Simulation summary

- (10-13) LaCuSi surface (No. 194): GGA-PBEsol surface energy 1.24 J/m2
- Pd2PtCu (Cmmm): r²SCAN volume 14.3 Å³/atom